Formula, Theory, Remark, Thermochemical threshold energy at 0 K [eV]
the gas-phase dissociative ionization e⁻ + MoCl4(OMe) → MoCl4 + OCH3⁺ (rearranged) + 2 e⁻, CCSD(T)//ωB97X-D3(BJ), not checked against measurements; some of this molecule's thresholds have a large triples correction, 9.56
the gas-phase dissociative electron attachment e⁻ + PtMe3(NH2) → PtMe2(NH2) + CH3⁻, B2GP-PLYP-D3(BJ)//ωB97X-D3(BJ), not checked against measurements, 2.10